DFT results

Ca4Sr3, slab model of the (101) surface, about 9 Å thick ({710} on the underlying cubic axes) by HSE06 -> calculated band gap 0.00 eV
Al2Sr3Ge2(010) surface (Immm), 12.0 Å film by optB88-vdW -> density of states within about 0.2 eV of the Fermi level 0.394 states/eV per atom
AlRbSbH (R3m) by HSE06 (remark: doubtful) -> mean electron mass 0.38 electron masses
CuPtBa2Sb2 (P-6m2), neutral Sb monovacancy (next to 3 Cu), 24-atom cell by r2SCAN -> density of states within about 0.4 eV of the Fermi level 0.299 states/eV per atom